Relaxed structures from a DFT study of interstitial Na at the Te core of the Frank partial of interstitial type in CdTe (F-43m)

They can include metastable forms and reference structures, such as a clean host or a free molecule. Learned potentials proposed many of the starting structures, and made any amorphous part.

The defect in the dipole's cell (Cd312NaTe312, charge +1), relaxed in r2SCAN:
625
Lattice="24.1519 -24.6526 0.0031 23.9229 24.6526 -0.1369 0 0 18.5481" pbc="T T T"
Cd 41.62 2.286 -0.063
Te 33.559 3.322 -0.064
Cd 35.856 5.077 -0.063
Te 28.065 7.093 -0.08
Te 19.891 7.152 -0.053
Cd 22.616 8.018 -0.067
Cd 30.739 8.112 -0.103
Cd 38.486 9.327 -0.131
Te 22.681 10.867 -0.085
Te 30.776 10.993 -0.113
Cd 25.374 11.786 -0.1
Cd 17.409 12.181 -0.064
Cd 33.299 12.349 -0.127
Te 17.379 15.009 -0.092
Cd 27.906 -18.416 -0.019
Te 27.931 -15.605 -0.021
Cd 30.641 -14.807 0.007
Cd 22.641 -14.651 -0.02
Te 14.679 -12.475 0.017
Te 30.645 -11.985 -0.02
Te 22.644 -11.817 -0.022
Cd 33.415 -11.385 -0.033
Cd 25.318 -10.852 -0.025
Te 9.506 -9.448 0.013
Te 33.365 -8.529 -0.03
Cd 12.03 -8.09 0.025
Te 25.352 -8.012 -0.027
Cd 36.138 -7.968 -0.013
Cd 19.946 -7.146 -0.021
Cd 28.063 -7.126 -0.027
Te 12.232 -5.227 0.017
Te 36.082 -5.089 0.029
Te 19.968 -4.283 -0.025
Te 28.118 -4.274 -0.025
Cd 14.665 -3.561 -0.026
Cd 30.861 -3.444 -0.021
Cd 22.655 -3.303 -0.03
Te 30.875 -0.554 0.01
Te 22.65 -0.447 -0.048
Cd 33.598 0.35 -0.009
Cd 17.08 0.408 -0.017
Cd 25.375 0.46 -0.029
Te 25.341 3.313 -0.046
Te 17.065 3.371 0.015
Cd 28.063 4.233 -0.048
Cd 19.797 4.279 -0.028
Te 11.869 8.485 0.016
Cd 14.697 8.759 -0.006
Te 14.634 11.624 -0.035
Cd 11.833 5.73 0.405
Cd 37.706 2.004 1.046
Te 7.849 1.584 1.926
Te 10.726 -1.499 1.956
Cd 40.475 -1.37 2.034
Te 43.094 -2.345 2.13
Cd 7.825 -1.191 2.129
Te 40.225 -5.817 2.192
Cd 42.971 -5.152 2.18
Te 16.04 -4.658 2.22
Te 40.293 1.412 2.23
Cd 5.173 2.446 2.194
Cd 45.498 2.401 2.171
Cd 32.156 4.284 2.25
Te 37.393 4.532 2.232
Cd 39.945 5.796 2.157
Te 32.121 7.193 2.215
Cd 26.698 8.025 2.239
Cd 34.569 8.707 2.165
Te 26.744 10.878 2.219
Te 34.698 11.563 2.188
Cd 21.379 11.869 2.236
Cd 29.407 11.899 2.204
Te 21.407 14.705 2.211
Te 29.457 14.763 2.191
Cd 24.095 15.601 2.201
Cd 16.075 16.02 2.227
Cd 32.028 15.993 2.188
Te 24.096 18.434 2.181
Cd 26.741 19.413 2.186
Cd 24.104 23.241 2.17
Te 24.215 -23.243 2.339
Te 21.382 -19.435 2.307
Te 29.198 -19.404 2.288
Cd 24.004 -18.416 2.307
Te 16.006 -16.037 2.314
Te 31.943 -15.823 2.307
Te 23.967 -15.591 2.302
Cd 18.604 -14.875 2.3
Cd 26.629 -14.637 2.302
Te 34.691 -12.41 2.31
Te 18.652 -12.037 2.296
Te 26.643 -11.808 2.297
Cd 13.284 -11.693 2.336
Cd 29.354 -10.961 2.296
Cd 21.274 -10.917 2.293
Te 37.422 -9.073 2.301
Te 21.318 -8.067 2.291
Te 29.377 -8.123 2.293
Cd 15.963 -7.527 2.271
Cd 32.129 -7.383 2.284
Cd 23.996 -7.078 2.291
Te 8.196 -5.798 2.32
Cd 10.767 -4.55 2.264
Te 32.153 -4.512 2.3
Te 24.04 -4.228 2.284
Cd 18.605 -3.359 2.307
Cd 26.755 -3.322 2.292
Te 2.828 -2.401 2.332
Te 34.91 -0.885 2.348
Te 18.578 -0.473 2.274
Te 26.776 -0.467 2.289
Cd 29.502 0.43 2.324
Cd 21.284 0.496 2.271
Te 29.462 3.298 2.271
Te 21.215 3.353 2.285
Te 12.927 4.007 2.279
Cd 23.951 4.239 2.276
Cd 15.674 4.599 2.264
Cd 7.744 6.01 2.333
Te 23.994 7.09 2.251
Te 15.866 7.509 2.288
Cd 18.612 8.228 2.266
Te 18.652 11.082 2.253
Cd 13.339 12.716 2.287
Te 13.41 -8.834 2.362
Cd 34.932 -3.827 2.362
Cd 13.746 -0.363 2.353
Cd 10.56 9.412 2.371
Cd 37.071 0.031 4.021
Te 11.377 0.44 3.955
Te 39.035 -2.052 4.361
Cd 9.036 2.207 4.364
Cd 38.905 -4.841 4.512
Cd 44.363 -1.414 4.456
Te 44.246 1.394 4.469
Te 41.374 5.096 4.484
Te 35.969 7.935 4.479
Cd 30.742 8.114 4.534
Cd 38.49 9.305 4.495
Te 30.775 10.996 4.523
Cd 25.391 11.81 4.538
Cd 33.301 12.342 4.504
Te 25.432 14.656 4.519
Te 17.363 14.984 4.546
Cd 28.092 15.643 4.512
Cd 20.103 15.697 4.528
Te 20.111 18.516 4.497
Te 28.104 18.495 4.5
Cd 22.788 19.409 4.497
Te 22.839 22.237 4.473
Cd 25.547 -22.239 4.615
Te 25.3 -19.417 4.614
Cd 20.063 -18.506 4.624
Cd 27.931 -18.439 4.619
Te 19.999 -15.69 4.62
Te 27.935 -15.623 4.614
Cd 30.642 -14.815 4.609
Cd 22.632 -14.644 4.616
Te 14.696 -12.497 4.63
Te 30.641 -11.992 4.611
Te 22.636 -11.811 4.617
Cd 33.399 -11.342 4.616
Cd 17.258 -11.217 4.612
Cd 25.311 -10.848 4.612
Te 9.495 -9.448 4.644
Te 33.36 -8.499 4.612
Te 17.345 -8.362 4.597
Te 25.349 -8.007 4.612
Cd 36.14 -7.964 4.625
Cd 19.948 -7.169 4.611
Cd 28.061 -7.121 4.611
Cd 6.762 -5.034 4.635
Te 19.997 -4.302 4.6
Te 28.115 -4.269 4.614
Cd 14.738 -4.003 4.607
Cd 30.86 -3.444 4.619
Cd 22.679 -3.296 4.605
Te 6.849 -2.175 4.619
Cd 4.085 -1.354 4.62
Te 30.875 -0.554 4.65
Te 22.677 -0.442 4.591
Cd 33.599 0.348 4.628
Cd 25.397 0.465 4.609
Cd 17.422 0.606 4.647
Te 4.067 1.456 4.598
Cd 41.595 2.294 4.566
Te 25.355 3.318 4.593
Te 33.557 3.32 4.573
Te 17.052 3.453 4.593
Cd 28.075 4.238 4.59
Cd 19.802 4.31 4.595
Te 9.135 4.999 4.561
Cd 35.854 5.071 4.571
Cd 12.003 5.339 4.595
Te 28.069 7.097 4.559
Te 19.913 7.175 4.583
Cd 22.637 8.034 4.571
Te 11.856 8.208 4.604
Cd 14.64 8.712 4.6
Te 22.699 10.884 4.552
Te 14.598 11.579 4.602
Cd 17.373 12.151 4.569
Cd 11.984 -8.037 4.656
Te 12.072 -5.128 4.726
Te 36.082 -5.084 4.665
Te 15.005 -1.113 4.702
Na 10.026 -2.543 4.815
Cd 37.7 2.002 5.699
Cd 12.837 -0.818 6.456
Cd 40.471 -1.37 6.676
Te 40.221 -5.823 6.83
Cd 42.967 -5.156 6.819
Te 43.088 -2.349 6.77
Cd 45.507 2.4 6.763
Cd 39.945 5.799 6.798
Cd 7.78 5.977 6.834
Cd 34.569 8.697 6.801
Te 34.693 11.552 6.82
Cd 29.401 11.885 6.844
Te 21.404 14.698 6.845
Te 29.44 14.745 6.837
Cd 24.093 15.598 6.836
Cd 32.012 15.95 6.831
Te 24.1 18.432 6.812
Cd 26.747 19.412 6.815
Cd 24.122 23.232 6.773
Te 24.224 -23.251 6.888
Te 21.383 -19.436 6.937
Cd 24.005 -18.419 6.922
Te 31.956 -15.851 6.894
Te 23.963 -15.593 6.93
Cd 18.6 -14.872 6.936
Cd 26.624 -14.637 6.923
Te 34.692 -12.439 6.912
Te 18.644 -12.034 6.938
Te 26.638 -11.809 6.929
Cd 13.286 -11.724 6.935
Cd 29.349 -10.962 6.923
Cd 21.267 -10.916 6.937
Te 37.417 -9.082 6.937
Te 13.415 -8.87 6.936
Te 21.312 -8.066 6.935
Te 29.373 -8.124 6.929
Cd 32.125 -7.382 6.938
Cd 23.991 -7.077 6.93
Te 16.101 -4.742 6.944
Te 32.149 -4.513 6.942
Te 24.039 -4.227 6.93
Cd 18.637 -3.378 6.914
Cd 26.754 -3.321 6.935
Te 2.851 -2.401 6.92
Te 18.675 -0.489 6.947
Te 26.773 -0.465 6.94
Cd 21.36 0.504 6.938
Te 40.293 1.413 6.87
Cd 5.339 2.413 6.942
Te 29.461 3.296 6.913
Te 21.223 3.356 6.905
Te 12.896 3.908 6.869
Cd 23.958 4.243 6.91
Cd 32.156 4.28 6.889
Cd 15.639 4.548 6.899
Te 37.391 4.536 6.87
Te 5.082 5.218 6.916
Te 23.993 7.092 6.895
Te 32.12 7.189 6.853
Te 15.846 7.468 6.904
Cd 26.697 8.022 6.879
Cd 18.592 8.207 6.896
Cd 10.577 9.378 6.864
Te 26.737 10.873 6.859
Te 18.641 11.065 6.884
Cd 21.368 11.86 6.867
Cd 13.335 12.706 6.923
Cd 16.07 16.013 6.862
Te 16.002 -16.033 6.953
Cd 15.984 -7.602 6.954
Te 8.171 -5.858 6.956
Cd 34.93 -3.831 7.001
Te 34.903 -0.889 6.987
Cd 29.501 0.429 6.966
Te 8.056 1.578 6.964
Cd 7.96 -1.192 7.071
Cd 10.733 -4.667 7.264
Te 10.632 -1.874 7.753
Cd 37.065 0.035 8.651
Cd 11.878 5.587 8.84
Te 14.655 -0.916 8.85
Te 39.023 -2.057 8.997
Cd 38.9 -4.847 9.148
Cd 44.382 -1.413 9.081
Te 44.271 1.397 9.081
Te 41.378 5.095 9.119
Te 35.968 7.933 9.118
Cd 38.483 9.318 9.132
Cd 33.296 12.319 9.146
Te 20.119 18.52 9.132
Te 28.06 18.459 9.139
Cd 22.796 19.416 9.129
Te 22.863 22.245 9.091
Cd 25.426 -22.221 9.206
Te 25.291 -19.4 9.24
Cd 27.93 -18.434 9.22
Te 27.937 -15.621 9.232
Cd 30.646 -14.822 9.186
Cd 22.632 -14.65 9.249
Te 30.644 -11.999 9.23
Cd 33.413 -11.392 9.243
Cd 25.309 -10.85 9.247
Te 33.361 -8.536 9.247
Te 25.345 -8.01 9.249
Cd 28.057 -7.124 9.247
Cd 14.714 -3.771 9.211
Cd 17.187 0.45 9.199
Te 3.914 1.429 9.169
Cd 41.619 2.293 9.193
Te 25.342 3.313 9.236
Te 33.557 3.318 9.212
Te 17.059 3.371 9.178
Cd 28.065 4.231 9.23
Cd 19.805 4.275 9.216
Cd 35.855 5.069 9.211
Te 9.08 5.21 9.23
Te 19.882 7.147 9.22
Te 28.064 7.089 9.199
Cd 22.609 8.016 9.21
Cd 30.738 8.102 9.174
Te 11.875 8.37 9.195
Cd 14.688 8.726 9.2
Te 22.677 10.866 9.19
Te 30.769 10.98 9.162
Te 14.621 11.592 9.238
Cd 25.37 11.788 9.178
Cd 17.394 12.162 9.2
Te 25.406 14.632 9.159
Te 17.37 14.992 9.182
Cd 28.063 15.618 9.159
Cd 20.112 15.701 9.163
Cd 20.065 -18.5 9.255
Te 19.995 -15.685 9.259
Te 14.672 -12.485 9.268
Te 22.634 -11.816 9.254
Cd 17.251 -11.247 9.27
Te 9.494 -9.485 9.283
Te 17.361 -8.394 9.276
Cd 12.062 -8.246 9.323
Cd 36.134 -7.973 9.261
Cd 19.948 -7.158 9.257
Cd 6.743 -5.128 9.282
Te 36.077 -5.094 9.303
Te 19.983 -4.293 9.254
Te 28.115 -4.273 9.253
Cd 30.858 -3.443 9.26
Cd 22.669 -3.306 9.252
Te 6.67 -2.303 9.284
Cd 4.007 -1.38 9.284
Te 30.875 -0.554 9.291
Te 22.674 -0.449 9.275
Cd 33.599 0.347 9.269
Cd 25.395 0.461 9.267
Te 12.311 -5.402 9.414
Cd 9.194 2.459 9.441
Cd 37.712 2.002 10.326
Te 11.807 1.991 10.974
Cd 40.473 -1.37 11.3
Cd 13.434 -0.494 11.274
Te 43.091 -2.348 11.391
Cd 45.484 2.403 11.401
Te 12.98 4.492 11.372
Cd 39.942 5.802 11.428
Cd 34.568 8.686 11.443
Cd 24.081 23.241 11.427
Te 24.199 -23.243 11.529
Te 31.927 -15.747 11.542
Cd 29.355 -10.968 11.547
Te 40.221 -5.825 11.465
Cd 42.967 -5.155 11.451
Te 16.044 -4.659 11.543
Te 7.655 1.43 11.517
Te 40.304 1.414 11.493
Cd 5.022 2.442 11.532
Cd 32.155 4.274 11.528
Cd 15.927 4.528 11.519
Te 37.393 4.531 11.508
Cd 7.705 6.118 11.527
Te 23.975 7.076 11.529
Te 32.118 7.181 11.492
Te 15.808 7.447 11.548
Cd 26.682 8.011 11.515
Cd 18.578 8.192 11.537
Te 26.732 10.863 11.495
Te 18.623 11.047 11.524
Te 34.693 11.538 11.464
Cd 21.355 11.845 11.509
Cd 29.397 11.882 11.481
Te 21.39 14.684 11.485
Te 29.451 14.742 11.469
Cd 24.077 15.588 11.477
Cd 16.07 16.011 11.498
Cd 32.027 15.962 11.472
Te 24.084 18.422 11.452
Cd 26.732 19.404 11.458
Te 21.38 -19.433 11.571
Te 29.189 -19.407 11.551
Cd 24.003 -18.415 11.56
Te 15.998 -16.03 11.588
Te 23.968 -15.59 11.564
Cd 18.599 -14.874 11.583
Cd 26.631 -14.64 11.55
Te 34.702 -12.467 11.559
Te 18.644 -12.036 11.596
Cd 13.299 -11.769 11.622
Te 26.643 -11.811 11.561
Cd 21.267 -10.917 11.573
Te 37.417 -9.088 11.573
Te 21.311 -8.067 11.578
Te 29.377 -8.128 11.56
Cd 15.958 -7.524 11.569
Cd 32.13 -7.39 11.562
Cd 23.99 -7.083 11.572
Te 8.203 -5.853 11.585
Cd 10.776 -4.602 11.64
Te 32.153 -4.518 11.576
Te 24.036 -4.233 11.572
Cd 34.931 -3.827 11.637
Cd 18.603 -3.372 11.573
Cd 26.751 -3.329 11.574
Te 2.795 -2.411 11.593
Cd 7.997 -1.346 11.564
Te 34.914 -0.885 11.626
Te 18.509 -0.489 11.558
Te 26.775 -0.474 11.586
Cd 29.5 0.425 11.607
Cd 21.226 0.478 11.564
Te 21.182 3.337 11.553
Te 29.459 3.292 11.55
Cd 23.927 4.224 11.55
Cd 10.573 9.337 11.557
Cd 13.337 12.703 11.556
Te 13.451 -8.923 11.66
Te 10.801 -1.757 11.714
Cd 37.073 0.031 13.305
Te 39.043 -2.051 13.635
Cd 44.345 -1.407 13.72
Te 44.254 1.402 13.721
Te 22.819 22.238 13.732
Cd 38.907 -4.84 13.785
Te 14.528 -0.956 13.809
Cd 41.603 2.3 13.828
Te 41.37 5.101 13.755
Te 28.06 7.085 13.832
Te 35.97 7.929 13.762
Cd 22.6 8.006 13.845
Cd 30.735 8.102 13.809
Cd 38.494 9.294 13.785
Te 22.675 10.857 13.825
Te 30.771 10.982 13.798
Cd 25.369 11.785 13.812
Cd 17.365 12.138 13.842
Cd 33.297 12.328 13.782
Te 25.409 14.629 13.792
Te 17.353 14.971 13.818
Cd 28.068 15.616 13.785
Cd 20.093 15.69 13.801
Te 20.104 18.51 13.769
Te 28.074 18.457 13.768
Cd 22.78 19.408 13.766
Cd 25.368 -22.226 13.872
Te 25.278 -19.401 13.883
Cd 20.061 -18.506 13.892
Cd 27.915 -18.427 13.877
Te 20.005 -15.691 13.895
Te 27.924 -15.613 13.876
Cd 30.619 -14.78 13.864
Cd 22.639 -14.647 13.885
Te 14.702 -12.509 13.938
Te 30.644 -11.965 13.875
Te 22.64 -11.813 13.89
Cd 33.419 -11.377 13.872
Cd 17.247 -11.188 13.908
Cd 25.317 -10.854 13.883
Te 9.51 -9.475 13.919
Te 33.367 -8.524 13.879
Te 17.326 -8.332 13.911
Cd 12.025 -8.098 13.95
Te 25.352 -8.015 13.886
Cd 36.141 -7.965 13.896
Cd 19.936 -7.158 13.894
Cd 28.065 -7.133 13.884
Cd 6.76 -5.122 13.902
Te 36.084 -5.087 13.938
Te 19.973 -4.293 13.892
Te 28.117 -4.28 13.891
Cd 14.664 -3.8 13.856
Cd 30.86 -3.45 13.894
Cd 22.657 -3.305 13.887
Te 6.742 -2.299 13.889
Cd 4.073 -1.39 13.893
Te 30.877 -0.56 13.927
Te 22.631 -0.449 13.878
Cd 33.599 0.345 13.904
Cd 17.099 0.407 13.891
Cd 25.359 0.455 13.889
Te 3.848 1.422 13.863
Cd 8.797 2.314 13.886
Te 25.334 3.307 13.867
Te 33.559 3.316 13.851
Te 17.012 3.356 13.896
Cd 28.058 4.226 13.864
Cd 19.779 4.261 13.877
Te 8.901 5.124 13.866
Cd 35.859 5.065 13.851
Cd 11.697 5.363 13.882
Te 19.868 7.136 13.859
Te 11.83 8.227 13.874
Cd 14.628 8.695 13.873
Te 14.59 11.558 13.875
Te 12.154 -5.252 14.004
Te 11.59 1.877 14.081
Cd 11.549 -0.973 14.293
Cd 37.717 1.996 14.987
Te 43.097 -2.342 16.049
Cd 40.478 -1.368 15.95
Cd 24.071 23.238 16.043
Te 40.225 -5.82 16.102
Cd 42.971 -5.15 16.092
Te 40.318 1.416 16.142
Cd 45.453 2.401 16.051
Te 37.397 4.533 16.149
Cd 39.951 5.795 16.078
Te 32.119 7.189 16.128
Cd 26.684 8.011 16.149
Cd 34.567 8.703 16.079
Te 26.732 10.863 16.13
Te 34.694 11.558 16.103
Cd 21.364 11.852 16.143
Cd 29.397 11.88 16.115
Te 21.394 14.69 16.118
Te 29.445 14.738 16.104
Cd 24.081 15.592 16.107
Cd 32.022 15.949 16.095
Cd 16.074 16.017 16.136
Te 24.085 18.425 16.085
Cd 26.736 19.398 16.081
Te 24.164 -23.246 16.197
Te 21.371 -19.434 16.211
Te 29.186 -19.386 16.21
Cd 23.992 -18.411 16.199
Te 16.009 -16.037 16.242
Te 31.92 -15.726 16.195
Te 23.968 -15.587 16.205
Cd 18.606 -14.871 16.212
Cd 26.631 -14.636 16.203
Te 34.702 -12.444 16.19
Te 18.651 -12.033 16.213
Te 26.646 -11.809 16.203
Cd 13.289 -11.716 16.239
Cd 29.358 -10.967 16.206
Cd 21.274 -10.914 16.211
Te 37.421 -9.078 16.209
Te 21.314 -8.064 16.209
Te 29.38 -8.128 16.204
Cd 15.946 -7.464 16.231
Cd 32.132 -7.392 16.2
Cd 23.993 -7.081 16.203
Te 8.175 -5.869 16.231
Te 16 -4.6 16.226
Te 32.153 -4.521 16.212
Te 24.034 -4.231 16.203
Cd 18.582 -3.366 16.201
Cd 26.75 -3.327 16.206
Te 2.782 -2.418 16.179
Cd 8.012 -1.391 16.219
Te 18.522 -0.485 16.202
Te 26.765 -0.472 16.204
Cd 29.493 0.427 16.236
Cd 21.231 0.479 16.191
Te 7.588 1.4 16.192
Cd 4.995 2.468 16.202
Te 21.19 3.339 16.193
Te 29.457 3.294 16.183
Cd 23.931 4.226 16.184
Cd 32.153 4.28 16.163
Cd 7.706 6.14 16.203
Te 23.978 7.077 16.162
Te 15.822 7.483 16.2
Cd 18.593 8.209 16.181
Cd 10.563 9.363 16.176
Te 18.633 11.062 16.161
Cd 13.341 12.713 16.198
Te 13.434 -8.864 16.263
Cd 10.675 -4.49 16.292
Cd 34.931 -3.834 16.273
Te 34.904 -0.893 16.261
Cd 15.889 4.56 16.264
Te 12.956 4.642 16.443
Te 10.71 -1.718 16.788
Te 11.968 2.087 16.969
Cd 37.066 0.029 17.925
Cd 9.281 2.514 18.1
Te 39.031 -2.053 18.272
Te 14.486 -0.729 18.317
Cd 38.905 -4.843 18.421
Cd 44.383 -1.41 18.369
Te 44.275 1.399 18.394
Te 41.382 5.088 18.399
Te 35.971 7.941 18.394
Te 25.404 14.63 18.428
Cd 28.061 15.608 18.419
Cd 20.121 15.712 18.438
Te 28.044 18.447 18.412
Te 20.123 18.53 18.407
Cd 22.801 19.422 18.406
Te 22.865 22.251 18.389
Cd 25.34 -22.212 18.531
Te 25.269 -19.39 18.524
Cd 20.067 -18.503 18.537
Te 20.004 -15.689 18.531
Cd 17.251 -11.218 18.528
Te 17.352 -8.363 18.515
Cd 6.726 -5.148 18.536
Te 6.599 -2.335 18.479
Cd 3.955 -1.381 18.509
Te 3.811 1.426 18.517
Te 9.062 5.248 18.506
